Calculated properties

MgZnO2 (P4/mmm, #123) was studied in LDA (VWN) (remark: doubtful: it includes the strain energy of another functional's geometry), where its alloy formation enthalpy from the Fm-3m parent compounds MgO and ZnO equals -8.660 meV atom⁻¹.
Within LDA (VWN), Mg3ZnO4 (Pm-3m, #221) (remark: doubtful: it includes the strain energy of another functional's geometry) is found to have an alloy formation enthalpy from the Fm-3m parent compounds MgO and ZnO of -6.306 meV atom⁻¹.